Crystal	Symmetry	Theory	Calculated Eg [eV]
In₃AsS₃	Cm, No. 8	PBEsol	0.28